DFT results

1. orthorhombic CrOCl (#59), 2D sheet, 1-layer slab: r²SCAN net moment 1.00 μB per atom
2. rhombohedral ScLa₂FeO₆ (#148): DFT-LDA (remark: not the ground state) net moment 0.50 μB per atom
3. rock-salt NbC(001), t_film = 17.9 Å: GGA-PBE density of states within about 0.2 eV of the Fermi level 0.393 states/eV per atom
4. Na2Au2PbGe (Cm): PET-OMat-S (machine-learned potential) energy of formation -0.28 eV per atom
5. monoclinic Hf₄PtCd(100) (#12), t_film = 11.5 Å: r²SCAN work function 4.25 eV
6. monoclinic WTiMo₂Te₈ (#6), 2D sheet, 1-layer slab: PBE+D3(BJ) energy of formation -0.20 eV per atom
7. orthorhombic CoCu₃(001) (#63), t_film = 5.3 Å: r²SCAN density of states within about 0.2 eV of the Fermi level 0.508 states/eV per atom, spin polarisation near the Fermi level -34.21 %, largest spin moment on one atom 1.977 μB
8. monoclinic ordered SbSn₁.₇₅Ge₀.₂₅ (#3): GGA-PBEsol density 7.226 g/cm³, mean distance to the nearest neighbour 2.994 Å, lattice constant a 3.136 Å, lattice constant b 24.86 Å, lattice constant c 4.383 Å, β of the conventional cell 110.8 °
9. orthorhombic Cs₂Rb(010) (#69), t_film = 11.3 Å: GGA-PBE (remark: doubtful: it includes the strain energy of another functional's geometry) surface energy 0.07 J/m²
10. Ta₃CrSe₈, Cl dopant on a Se site (ClSe) (site 3 of 4) in a sheet, site fraction 1/24: DFT-LDA density of states within about 0.4 eV of the Fermi level 0.338 states/eV per atom, spin polarisation near the Fermi level -13.13 %, largest spin moment on one atom 1.643 μB
11. cubic Fe(111) (#225), t_film = 9.8 Å: PW91 (remark: doubtful) density of states within about 0.2 eV of the Fermi level 1.802 states/eV per atom
12. β-InSe (P63/mmc): PET-OMAD-S+D3(BJ) (machine-learned potential) volume 27.5 Å³ per atom